When SrCu3O4 [Pm-3n] is calculated with BEEF-vdW, the mean density of states in a window of roughly ±0.4 eV centred on E_F is 0.445 states/eV per atom.
When the neutral Va_{C} defect (next to 3 Ta and 3 W) in Ta5W2VC8 [Cm] (48-site supercell) is calculated with DFT-HSE06, the mean density of states in a window of roughly ±0.4 eV centred on E_F is 0.265 states/eV per atom.